Calculated properties

crystal & symmetry & functional & formation energy [eV/atom] \\
\hline
K3PS3 & No. 160 & DFT-HSE06 & -1.00 \\